First-principles data

When a Si vacancy near the interface of pseudomorphic Si₀.₇₅Ge₀.₂₅ on Si(001) (d = 3.4 Å into Si from interface 1, 4 bonded Si neighbours) is calculated with HISS (remark: one site in one model; a nearby site is lower; a lower state of another sort isn't counted; the same calculation in HSE06 missed its lab check), the effective correlation energy U (charge +1) is 0.29 eV, the effective correlation energy U (charge 0) is 0.40 eV and the effective correlation energy U (charge -1) is 0.33 eV.
We ran HSE06 (relaxed in HSE06) on N on O's site in amorphous In-Ga-Zn oxide (In:Ga:Zn = 1:1:2) (at an O site originally bonded to Ga at 1.86 Å, Ga at 1.88 Å, Zn at 1.99 Å) (remark: a learned potential made the glass; not checked against measurements, and a related check on crystals missed; one site in one model; includes a lasting rearrangement of the glass) and found that its effective correlation energy U is 0.80 eV.
When N on O's site in amorphous InGaZnO4 of low density (4.75 g/cm³) (at an O site originally bonded to Ga at 1.82 Å, In at 2.07 Å, In at 2.17 Å) is calculated with HSE06 hybrid DFT (remark: a learned potential made the glass; not checked against measurements, and a related check on crystals missed; a single hole may be bound too weakly; one site in one model), the effective correlation energy U is 1.24 eV.
We ran DD-PBE0 on self-localized holes in the peroxide configuration (q = +2) in an amorphous In-Ga-O network with 1 In to every 5 Ga (on atoms within a few Å of an O site at the top of the valence band, originally bonded to Ga at 1.77 Å, Ga at 1.81 Å) (remark: a learned potential made the glass; not checked against measurements, and a related check on crystals missed; a single hole may be bound too weakly; one site in one model) and found that its effective correlation energy U is -0.48 eV.
When interstitial O near the interface of amorphous Al2O3 on amorphous InGa3Zn2O8 (0.9 Å into the amorphous InGa3Zn2O8 from interface 2, bonded to 1 Al + 1 In + 1 O at charge +2, bonded to 1 Ga + 1 In + 1 Zn at charge -2) is calculated with TASK (remark: one site in one model; not converged with the cell's size; the same calculation in HSE06 missed its lab check), the effective correlation energy U (charge +1) is 0.04 eV.
When nitrogen substituting for oxygen in amorphous indium gallium zinc oxide (In:Ga:Zn = 1:4:1) (at the oxygen site bound to gallium at 1.81 and 1.87 Å and to zinc at 1.94 Å before defect formation) is calculated with HISS (remark: a learned potential made the glass; not checked against measurements, and a related check on crystals missed; a single hole may be bound too weakly; one site in one model), the effective correlation energy U is 0.32 eV.
When the Si-for-C substitution in the near-interface region of the SiO₂/4H-SiC(1-100) stack (mixed O/Si coordination (1 O, 3 Si), 0.2 Å inside a-SiO₂ from interface 1) is calculated with r2SCAN meta-GGA (remark: one site in one model; the same calculation in HSE06 missed its lab check), the effective correlation energy U (charge 0) is 2.86 eV and the effective correlation energy U (charge -1) is 0.43 eV.
We ran r2SCAN meta-GGA on interstitial oxygen in amorphous indium gallium oxide (In:Ga = 1:2) (local structure when q = 0: peroxide unit, one O bound to Ga/In at 1.95/2.18 Å, the other to In/In at 2.14/2.15 Å) (remark: a learned potential made the glass; not checked against measurements, and a related check on crystals missed; a single hole may be bound too weakly; one site in one model; includes a lasting rearrangement of the glass) and found that its effective correlation energy U is -0.92 eV.